{"formula": "β-Si3N4(0001) with 6.0 OH and 6.0 NH per nm²", "case": "reaction O-H* + MoCp2H2 → O-MoH2(C5H5)* + CpH (MoCp2H2 = bis(cyclopentadienyl)dihydridomolybdenum), 1.50 nm² cell, gas at 10 Pa", "xc": "transition-state theory on r2SCAN+rVV10", "remark": "this method missed its lab check on sticking probabilities; the slab has a lower form", "log₁₀ of the net reaction rate per surface site (s⁻¹) at 150 °C, side reactions ignored": -11.0, "log₁₀ of the net reaction rate per surface site (s⁻¹) at 250 °C, side reactions ignored": -9.2, "log₁₀ of the net reaction rate per surface site (s⁻¹) at 350 °C, side reactions ignored": -7.9, "log₁₀ of the net reaction rate per surface site (s⁻¹) at 450 °C, side reactions ignored": -6.9}
{"formula": "amorphous SiO2 with 4.1 OH per nm², carrying the product of O-H* + RuCpEt(CO)2 → O-Ru(C5H5)(CO)2* + C2H6", "case": "reaction Ru(C5H5)(CO)2* + H2 → RuH(CO)2* + CpH, 1.45 nm² cell, gas at 10 Pa", "xc": "transition-state theory on optB88-vdW//r2SCAN+rVV10", "remark": "not checked against measurements; one patch of a glass that a learned potential made; other bonds change too; the precursor's own reaction is doubtful; the slab has a lower form; with estimated vibrations", "log₁₀ of the net reaction rate per surface site (s⁻¹) at 150 °C, side reactions ignored": -17.1, "log₁₀ of the net reaction rate per surface site (s⁻¹) at 250 °C, side reactions ignored": -13.1, "log₁₀ of the net reaction rate per surface site (s⁻¹) at 350 °C, side reactions ignored": -10.4, "log₁₀ of the net reaction rate per surface site (s⁻¹) at 450 °C, side reactions ignored": -8.4}
{"formula": "Ru(0001) (clean surface)", "case": "reaction Ru(chd)(CO)3 → C9H7O3Ru* + H* (by C-H scission; Ru(chd)(CO)3 = tricarbonyl(1,3-cyclohexadiene)ruthenium) at a full inhibitor layer of 3-hexyne (bound by hexyne → C6H9* + ½ H2; 3.2 per nm²), in-plane cell area 1.57 nm², pressure of the gas 10 Pa", "xc": "transition-state theory on r2SCAN+rVV10", "remark": "not checked against measurements; a product has no bond to the surface, and might desorb; an unconfirmed saddle; assumes that the H is carried off; the inhibitors move aside, over an unknown barrier; with estimated vibrations", "log₁₀ of the net reaction rate per surface site (s⁻¹) at 150 °C, side reactions ignored": -20.3, "log₁₀ of the net reaction rate per surface site (s⁻¹) at 250 °C, side reactions ignored": -17.2, "log₁₀ of the net reaction rate per surface site (s⁻¹) at 350 °C, side reactions ignored": -15.0}
{"formula": "amorphous HfO₂ with 6.7 OH/nm²", "case": "reaction HfCl4 → HfCl3* + Cl* at a full inhibitor layer of iodoethane (bound by EtI → C2H5* + I*; 1.7 per nm²), less one molecule per cell,, in-plane cell area 1.19 nm², pressure of the gas 10 Pa", "xc": "transition-state theory on HSE06-D3(BJ)//r2SCAN+rVV10", "remark": "not checked against measurements; one patch of a glass that a learned potential made; the product can fall back, so it assumes a further step that takes 1 s; with estimated vibrations", "log₁₀ of the net reaction rate per surface site (s⁻¹) at 150 °C, side reactions ignored": -14.6, "log₁₀ of the net reaction rate per surface site (s⁻¹) at 250 °C, side reactions ignored": -11.6, "log₁₀ of the net reaction rate per surface site (s⁻¹) at 350 °C, side reactions ignored": -9.6}
{"formula": "W(110) (clean surface)", "case": "reaction [C6H4N3]H* + HfCl4 → [C6H4N3]HfCl3* + HCl at a full inhibitor layer of benzotriazole (bound by benzotriazole → C6H5N3*; 2.0 per nm²), in-plane cell area 1.48 nm², pressure of the gas 10 Pa", "xc": "transition-state theory on optB88-vdW//r2SCAN+rVV10", "remark": "not checked against measurements; an unconfirmed saddle; with estimated vibrations", "log₁₀ of the net reaction rate per surface site (s⁻¹) at 150 °C, side reactions ignored": -5.9, "log₁₀ of the net reaction rate per surface site (s⁻¹) at 250 °C, side reactions ignored": -3.7, "log₁₀ of the net reaction rate per surface site (s⁻¹) at 350 °C, side reactions ignored": -3.3}
{"formula": "Si(100)-(2×1), with one H on each dimer atom", "case": "reaction Si-H* + SiH3Cl → Si-Cl* + SiH4, 1.18 nm² cell, gas at 10 Pa", "xc": "transition-state theory on HSE06-D3(BJ)//r2SCAN+rVV10", "remark": "r2SCAN+rVV10 missed its lab check on sticking probabilities", "log₁₀ of the net reaction rate per surface site (s⁻¹) at 150 °C, side reactions ignored": -14.9, "log₁₀ of the net reaction rate per surface site (s⁻¹) at 250 °C, side reactions ignored": -11.7, "log₁₀ of the net reaction rate per surface site (s⁻¹) at 350 °C, side reactions ignored": -9.6, "log₁₀ of the net reaction rate per surface site (s⁻¹) at 450 °C, side reactions ignored": -8.0}
{"formula": "amorphous Al2O3 with 7.2 OH per nm²", "case": "reaction O-H* + IMe → O* and (IMe·H)* (IMe = 1,3-dimethylimidazol-2-ylidene), 1.11 nm² cell, gas at 10 Pa", "xc": "transition-state theory on ωB97M-V//r2SCAN+rVV10", "remark": "r2SCAN+rVV10 missed its lab check on sticking probabilities; no saddle was found; one patch of a glass that a learned potential made; the product can fall back, so it assumes a further step that takes 1 s; the slab has a lower form", "log₁₀ of the net reaction rate per surface site (s⁻¹) at 150 °C, side reactions ignored": -2.1, "log₁₀ of the net reaction rate per surface site (s⁻¹) at 250 °C, side reactions ignored": -1.8, "log₁₀ of the net reaction rate per surface site (s⁻¹) at 350 °C, side reactions ignored": -1.6, "log₁₀ of the net reaction rate per surface site (s⁻¹) at 450 °C, side reactions ignored": -2.7}
{"formula": "bare Mo(110)", "case": "reaction [C4H9S]* + MoCl5 → Cl* + [C4H9S]MoCl4* at a full inhibitor layer of butanethiol (bound by BuSH → C4H9S* + ½ H2; 5.9 per nm²), 1.54 nm² cell, gas at 10 Pa", "xc": "transition-state theory on r2SCAN+rVV10", "remark": "not checked against measurements; each molecule is taken to wait as the bound ion; from a constrained structure, not a true saddle; the adsorbed precursor is ionized, so this holds only at about one per cell; the product can fall back, so it assumes a further step that takes 1 s; the rate leaves out the wait in a deeper state, so may be far too fast; the top may be a constrained point on the way into the layer; with estimated vibrations", "log₁₀ of the net reaction rate per surface site (s⁻¹) at 250 °C, side reactions ignored": -13.3, "log₁₀ of the net reaction rate per surface site (s⁻¹) at 400 °C, side reactions ignored": -8.5, "log₁₀ of the net reaction rate per surface site (s⁻¹) at 550 °C, side reactions ignored": -8.9}
{"formula": "clean (100) surface of TiN", "case": "reaction Ru(tmm)(CO)3 → Ru(tmm)(CO)2* + CO* (Ru(tmm)(CO)3 = tricarbonyl(trimethylenemethane)ruthenium) at a full inhibitor layer of methanethiol (bound by MeSH → CH3S* + ½ H2; 6.2 per nm²), less one molecule per cell,, in-plane cell area 1.78 nm², pressure of the gas 10 Pa", "xc": "transition-state theory on rev-vdW-DF2//r2SCAN+rVV10", "remark": "not checked against measurements; an unconfirmed saddle; other bonds change too; with estimated vibrations", "log₁₀ of the net reaction rate per surface site (s⁻¹) at 150 °C, side reactions ignored": -29.5, "log₁₀ of the net reaction rate per surface site (s⁻¹) at 250 °C, side reactions ignored": -24.3, "log₁₀ of the net reaction rate per surface site (s⁻¹) at 350 °C, side reactions ignored": -21.1}
{"formula": "amorphous TiO2 with 4.1 OH per nm², carrying the product of O-H* + MoF6 → O-MoF5* + HF (with that O pulled off the surface in the product's settled form)", "case": "reaction MoOF5* + H2 → MoHF5(OH)*, in-plane cell area 1.46 nm², pressure of the gas 10 Pa", "xc": "transition-state theory on ωB97M-V//r2SCAN+rVV10", "remark": "not checked against measurements; one patch of a glass that a learned potential made; the precursor's own reaction is doubtful; the product can fall back, so it assumes a further step that takes 1 s; the reference surface relaxed to a lower form; with estimated vibrations", "log₁₀ of the net reaction rate per surface site (s⁻¹) at 150 °C, side reactions ignored": -26.1, "log₁₀ of the net reaction rate per surface site (s⁻¹) at 250 °C, side reactions ignored": -20.8, "log₁₀ of the net reaction rate per surface site (s⁻¹) at 350 °C, side reactions ignored": -18.9, "log₁₀ of the net reaction rate per surface site (s⁻¹) at 450 °C, side reactions ignored": -17.9}
{"formula": "hydroxylated m-ZrO₂(1̄11) slab carrying 4.5 bridging OH per nm²", "case": "reaction MoCl5 → MoCl4* + Cl* at a full inhibitor layer of aniline (bound by aniline + OH* → C6H6N* + H2O; 2.3 per nm²), in-plane cell area 1.33 nm², pressure of the gas 10 Pa", "xc": "transition-state theory on optB88-vdW//r2SCAN+rVV10", "remark": "not checked against measurements; an unconfirmed saddle; other bonds change too; the product can fall back, so it assumes a further step that takes 1 s; with estimated vibrations", "log₁₀ of the net reaction rate per surface site (s⁻¹) at 250 °C, side reactions ignored": -1.3, "log₁₀ of the net reaction rate per surface site (s⁻¹) at 400 °C, side reactions ignored": -1.4, "log₁₀ of the net reaction rate per surface site (s⁻¹) at 550 °C, side reactions ignored": -3.4}
{"formula": "Cu(111) (clean surface)", "case": "reaction RuO4 → RuO3* + O* at a full inhibitor layer of pyrrole (bound by pyrrole → C4H4N* + ½ H2; 4.0 per nm²), less one molecule per cell,, in-plane cell area 1.48 nm², pressure of the gas 10 Pa", "xc": "transition-state theory on rev-vdW-DF2//r2SCAN+rVV10", "remark": "not checked against measurements; a structure isn't fully relaxed; the product can fall back, so it assumes a further step that takes 1 s; with estimated vibrations", "log₁₀ of the net reaction rate per surface site (s⁻¹) at 150 °C, side reactions ignored": -7.3, "log₁₀ of the net reaction rate per surface site (s⁻¹) at 250 °C, side reactions ignored": -5.8, "log₁₀ of the net reaction rate per surface site (s⁻¹) at 350 °C, side reactions ignored": -4.7}